First-principles data

rev-vdW-DF2 run on Ta(110) (clean surface), ordered monolayer of the thiol C6H5F9S (R-SH → RS* + ½ H2, R = 1H,1H,2H,2H-perfluorohexyl), molecules packed at 3.26 per nm², 1 to a cell (remark: this kind of calculation missed its lab check) finished: coating thickness t (highest atom of the surface before coating to highest atom of the monolayer, H ignored) = 9.3 Å
r2SCAN run on O_i point defect near the interface of a-HfO₂ on a-InGa₃Zn₂O₈, 0.7 Å from interface 1 in a-HfO₂, bonded to 1 O for q = +2 and to 2 Hf + 2 Zn for q = -2 (remark: one site in one model; shallow levels aren't counted; includes a wider rearrangement of the stack; its depth differs with its charge) finished: stable defect charge at EF − EV = 0, with EV that of a-InGa₃Zn₂O₈ = 1 e, equilibrium charge state at EF = EC in a-InGa₃Zn₂O₈ = -2 e